Computed values

At the TASK level, an In vacancy near the In-terminated InAs(001)/HfO2 interface (1.0 Å into the InAs from interface 2, the lower cation-terminated (001) face of InAs against HfO2, at a site bonded to 2 As + 2 O) (remark: one site in one model; the defect moves or rebonds away from this site; the same calculation in HSE06 missed its lab check) shows an effective correlation energy U (charge +2) of -0.45 eV, an effective correlation energy U (charge +1) of 0.87 eV and an effective correlation energy U (charge 0) of -0.07 eV.

According to r2SCAN, O at an interstitial site in amorphous In-Ga-Zn oxide (In:Ga:Zn = 1:1:4 at. ratio) (at a site where it rests at charge 0 as a peroxide ion, with O bonded to Zn at 2.00 Å, In at 2.20 Å, and O bonded to Zn at 1.97 Å, Zn at 1.99 Å) (remark: a learned potential made the glass; not checked against measurements, and a related check on crystals missed; a single hole may be bound too weakly; one site in one model; includes a lasting rearrangement of the glass; a lower form of another sort isn't counted) has an effective correlation energy U of -0.29 eV.

According to r2SCAN, the H interstitial near the interfaces of a HfO2/SiO2/Si(110) gate stack (1.8 Å into the amorphous SiO2 from interface 1, the upper (110) face of Si against SiO2, bonded to 1 O at charge +1, bonded to 1 Hf + 1 Si at charge -1) (remark: one site in one model; the H stays a proton, with its electrons on the stack's own atoms; its depth differs with its charge; the same calculation in HSE06 missed its lab check) has an effective correlation energy U (charge 0) of -1.08 eV.

According to HISS, interstitial fluorine near the interface between amorphous HfO2 and the underlying amorphous InGaZn4O7 (4.6 Å into the amorphous HfO2 from interface 1, bonded to 2 Hf at charge +1, bonded to 3 Hf at charge -1) (remark: one site in one model; includes a wider rearrangement of the stack; involves a charge at which the stack's own anions bond to each other; its depth differs with its charge; the same calculation in HSE06 missed its lab check) has an effective correlation energy U (charge 0) of -0.36 eV.

At the r2SCAN level, the C-site vacancy in the interface region of SiO2 on a 4H-SiC(1-100) substrate (0.2 Å into the 4H-SiC from interface 1, at a site bonded to 1 O + 3 Si) (remark: one site in one model; the defect moves or rebonds away from this site; its rebonding leaves an atom further out short of a bond; not converged with the cell's size; the same calculation in HSE06 missed its lab check) shows an effective correlation energy U (charge -1) of -0.02 eV.

At the HISS level, a Ga vacancy near the interface of SiO2 on the polar faces of GaN (5.9 Å into the GaN from interface 1, the Ga face, (0001), of GaN against SiO2, at a site bonded to 4 N) (remark: one site in one model; a broken-symmetry spin state; the same calculation in HSE06 missed its lab check) shows an effective correlation energy U (charge 0) of 0.32 eV.

According to HISS, interstitial oxygen near the interface between amorphous HfO2 and the underlying amorphous InGaZnO4 (0.0 Å into the amorphous HfO2 from interface 1, bonded to 2 O at charge +2, bonded to 1 Ga + 1 Hf + 1 Zn at charge -2) (remark: one site in one model; includes a wider rearrangement of the stack; the defect moves or rebonds away from this site; the same calculation in HSE06 missed its lab check) has an effective correlation energy U (charge 0) of 2.36 eV.

According to r2SCAN, interstitial O near the Si(110)/SiO2 interface (5.7 Å into the amorphous SiO2 from interface 2, bonded to 1 H + 1 O at charge 0, bonded to 1 H + 1 Si at charge -2) (remark: one site in one model; the defect moves or rebonds away from this site; not converged with the cell's size; the same calculation in HSE06 missed its lab check) has an effective correlation energy U (charge -1) of -0.80 eV.

At the r2SCAN level, an N vacancy near the interface of SiO2 on Si3N4 (model 2) (4.9 Å into the amorphous Si3N4 from interface 2, at a site bonded to 3 Si) (remark: one site in one model; the carrier is trapped on other atoms nearby; its rebonding leaves an atom further out short of a bond; the same calculation in HSE06 missed its lab check) shows an effective correlation energy U (charge +2) of -0.57 eV.

According to TASK, an In-vacancy defect close to the Al2O3-on-In0.5Ga0.5As(001) interface (In0.5Ga0.5As termination: As) (8.4 Å into the In0.5Ga0.5As from interface 2, the lower As-terminated (001) face of In0.5Ga0.5As against Al2O3, at a site bonded to 4 As) (remark: one site in one model; the defect moves or rebonds away from this site; not converged with the cell's size; a broken-symmetry spin state; the same calculation in HSE06 missed its lab check) has an effective correlation energy U (charge 0) of -0.79 eV.

According to HSE06, O at an interstitial site in amorphous In-Ga-Zn oxide (In:Ga:Zn = 2:1:1 at. ratio) (at a site where it rests at charge 0 as a peroxide ion, with O bonded to In at 2.12 Å, In at 2.22 Å, and O bonded to Zn at 2.01 Å, In at 2.16 Å) (remark: a learned potential made the glass; not checked against measurements, and a related check on crystals missed; a single hole may be bound too weakly; one site in one model) has an effective correlation energy U of -0.82 eV.

At the HSE06 level, an interstitial O defect in the near-interface region of an amorphous Al2O3/bixbyite In2O3(001) stack (0.0 Å into the amorphous Al2O3 from interface 2, bonded to 2 Al + 1 O at charge +2, bonded to 4 In at charge -2) (remark: one site in one model; not converged with the cell's size; this method missed its lab check) shows an effective correlation energy U (charge +1) of -0.56 eV.

At the HISS level, interstitial O near the interface of orthorhombic HfO2(100) on amorphous SiO2 (1.2 Å into the amorphous SiO2 from interface 1, bonded to 2 O at charge +2, bonded to 1 Hf + 1 Si at charge -2) (remark: one site in one model; includes a wider rearrangement of the stack; the defect moves or rebonds away from this site; its depth differs with its charge; the same calculation in HSE06 missed its lab check) shows an effective correlation energy U (charge +1) of 1.10 eV and an effective correlation energy U (charge 0) of 0.96 eV.

According to HSE06, interstitial C near the interface of Al2O3 on 4H-SiC(0001) (0.5 Å into the amorphous Al2O3 from interface 2, the C face, (000-1), of 4H-SiC against Al2O3, bonded to 1 C + 3 Si at charge +2, bonded to 2 Al + 1 C + 1 Si at charge -4) (remark: one site in one model; includes a wider rearrangement of the stack; involves a charge that breaks a bond of the interface's own; not converged with the cell's size; its depth differs with its charge; this method missed its lab check) has an effective correlation energy U (charge 0) of 1.40 eV.

According to TASK, interstitial O near a-SiO2 on a-InGaZnO4, model 2 (0.4 Å into the amorphous SiO2 from interface 2, bonded to 2 O at charge +2, bonded to 1 Si + 2 Zn at charge -2) (remark: one site in one model; includes a wider rearrangement of the stack; the same calculation in HSE06 missed its lab check) has an effective correlation energy U (charge 0) of -0.22 eV.

At the TASK level, near-interfacial aluminum vacancy in the Al2O3/Al0.25Ga0.75N(0001) system (0.8 Å into the Al0.25Ga0.75N from interface 1, the Ga face, (0001), of Al0.25Ga0.75N against Al2O3, at a site bonded to 3 N + 1 O) (remark: one site in one model; the defect moves or rebonds away from this site; includes a wider rearrangement of the stack; not converged with the cell's size; the same calculation in HSE06 missed its lab check) shows an effective correlation energy U (charge +3) of 1.47 eV and an effective correlation energy U (charge +2) of 0.14 eV.